Computed values

Within r²SCAN, potassium copper fluoride (KCuF3) (space group P4/mbm, No. 127) is found to have a hole mass (in the ab plane) of 2.4 m_e and a hole mass (along c) of 5.1 m_e.